| compound | system | method | summed spin population Σρ(S) [electrons] | summed spin population Σρ(Si) [electrons] |
|---|---|---|---|---|
| c-elemental silicon | substitutional S dopant (SSi), charge +1, spin 1/2, about Td symmetry | DFT-HSE06 | 0.04 | 0.96 |